Q: What does DFT-r2SCAN give for Ga1 Ni3 Rh3 (R$\bar{3}$)?
A: The mean Bader charge (Ni) is 0.10 e, the mean Bader charge (Rh) is -0.28 e and the mean Bader charge (Ga) is 0.55 e.

Task: estimate the DFT-r2SCAN result for Hf1 Ir1 Sc1 (Pnma).
Answer: mean Bader charge (Sc) 1.54 e, mean Bader charge (Hf) 1.39 e and mean Bader charge (Ir) -2.93 e